Crystal & Space group & Theory & Result \\
\hline
Tl2Ti2O5 & C2/m, #12 & hybrid DFT (HSE06) & calculated band gap Eg 3.33 eV \\
HfZr3Sn2C2 & P3m1, #156 & DFT (r2SCAN) & intraband plasma frequency 4.77 eV; vF,rms 6.27 ×10⁵ m/s; product of resistivity and mean free path 15.2 ×10⁻¹⁶ Ω m²; lowest plasma frequency ωp 3.01 eV; maximum Drude plasma frequency 5.44 eV; resistivity × MFP along the best axis 12.2 ×10⁻¹⁶ Ω m² \\
CsNa2BiBr6 & R3 & r2SCAN + spin-orbit coupling & valence-band spin-splitting energy 120 meV; conduction-band split-off energy 1.66 eV; spin splitting of the conduction band 89 meV \\
C16H16S2 & P21/c, #14 & r2SCAN+rVV10 & average electron effective mass 2.30 mₑ \\